We ran LAK on F substituting for O (site 2 of 3) in Pb2ZrTiO6 (space group I4mm) (16.7% F) and found that its net spin moment of the cell is 0.991 μB and its largest spin moment on one atom is 0.810 μB. When fcc calcium metal is calculated with PBE, the density of states within about 0.4 eV of the Fermi level is 1.176 states/eV per atom, the Drude plasma energy (mean over directions) is 4.234 eV and the resistivity times mean free path, ρλ (mean over directions) is 12.12 10⁻¹⁶ Ω m². When a two-dimensional crystal of titanium vanadium sulfide (TiVS4) (space group P2/m, no. 10) (layer number N = 1) is calculated with LDA (remark: doubtful: it includes the strain energy of another functional's geometry), the energy of formation is -1.17 eV/atom. When a neutral vacancy on the Te sublattice in cesium mercury cadmium telluride (Cs4HgCdTe2) (space group R-3m, no. 166) (-2% equibiaxial strain in (0001) ∥ cubic {111}, supercell size: 32 atoms) is calculated with rev-vdW-DF2, the calculated widest gap near the Fermi level is 1.199 eV and the calculated gap between filled and empty levels is 0.177 eV. We ran r2SCAN+D3(BJ) on scandium indium gallium nitride (Sc3InGa2N6) (space group R3, no. 146) and found that its longitudinal speed of sound in a polycrystal is 6.896 km/s, its transverse speed of sound in a polycrystal is 3.444 km/s and its elastic Debye temperature is 485.2 K. When the (11-20) face of indium aluminum nitride (InAlN2) (space group R-3m, no. 166) (film thickness 4.6 Å) is calculated with HSEsol, the work function is 4.53 eV. We ran Tersoff (force field) on Si9C (space group Imm2, no. 44) and found that its shear modulus (Hill average) is 58.54 GPa and its Young's modulus (Hill average) is 149.1 GPa. When the (010) face of W-Mo compound W3Mo (space group Cmmm, no. 65) (film thickness 6.7 Å) is calculated with LDA, the surface energy is 3.62 J/m2. We ran PBE on the (11-20) face of tin silicide (Sn3Si) (space group R3m, no. 160) (H-terminated 6.7 Å slab) and found that its ionization energy is 4.74 eV. We ran LDA on the (100) face of Mg-Pb compound MgPb (space group Pmma, no. 51) (film thickness 10.7 Å) (remark: doubtful: the k-mesh, or the interpolation on it, may be too coarse) and found that its density of states within about 0.2 eV of the Fermi level is 0.407 states/eV per atom. When a thin (001)-oriented layer of Ag-Cu-Al compound Ag2CuAl2 (film thickness ca. 9 Å, Miller indices {110} in the underlying tetragonal lattice, Au substitution at the outermost Ag positions) is calculated with PBE, the density of states within about 0.2 eV of the Fermi level is 0.324 states/eV per atom. We ran r2SCAN on a two-dimensional crystal of Sn2SSe3 (remark: doubtful) and found that its ionization energy is 6.30 eV. We ran PET-MAD-S 1.6 (machine-learned potential) on an aluminium nitride(10-10) slab (film thickness 10.8 Å) and found that its surface energy is 2.37 J/m2. We ran PBE on a neutral vacancy on the La sublattice in lanthanum sesquioxide (space group P6/mmm, no. 191) (30-atom simulation cell) (remark: doubtful: the moment doesn't fit the electron count, so bands are partly filled on this k-mesh) and found that its net spin moment of the cell is 2.222 μB and its largest spin moment on one atom is 0.138 μB. When CuAu-ordered AlGaAs2 (space group P-4m2, no. 115) is calculated with HSE06 (remark: doubtful: it includes the strain energy of another functional's geometry), the energy of mixing from GaAs and AlAs in the F-43m structure is 2.659 meV/atom. When neutral Si on the Sn site (next to 4 Sn) in SiSn (space group P3m1, no. 156) (24-atom simulation cell) is calculated with LDA, the density of states within about 0.4 eV of the Fermi level is 0.145 states/eV per atom.